First-principles data

PBE predicts that Ru3TiAl2 (space group P-3m1) (remark: doubtful: it includes the strain energy of another functional's geometry) has a RuAl–RuTi mixing energy (Pm-3m endmembers as reference) of -48.24 meV atom⁻¹.